First-principles data

We ran r2SCAN+SOC on the (100) face of Sr-Y-Ga compound SrYGa4 (space group I-4m2) (8.4 Å thick film) (remark: doubtful: it includes the strain energy of another functional's geometry) and found that its surface energy is 1.06 J/m2.